PET-OMat-S+D3(BJ) (machine-learned potential) run on SiBiSe3 (space group R-3) finished: formation energy = -0.40 eV per atom
MACE-MPA-0 (machine-learned potential) run on LaY2O4I (space group P4/mmm) finished: formation energy = -3.29 eV per atom
r2SCAN run on Ge4SSe2Te (space group P4mm) finished: formation energy = -0.09 eV per atom
LAK run on tetragonal CrMoNi8 (space group P4/m, No. 83) (remark: doubtful: it includes the strain energy of another functional's geometry) finished: formation energy = 0.19 eV per atom
r2SCAN run on orthorhombic PtSbTe (space group Pmn2_1, No. 31) finished: formation energy = -0.42 eV per atom
r²SCAN+rVV10 run on tetragonal NbPd2Al (space group P4/mmm, No. 123) finished: formation energy = -0.63 eV per atom
LDA run on rhombohedral Cd2YBiO6 (space group R3, No. 146) finished: formation energy = -1.96 eV per atom
r2SCAN run on tetragonal LiBaAgVSe4 (space group I-4, No. 82) finished: formation energy = -1.18 eV per atom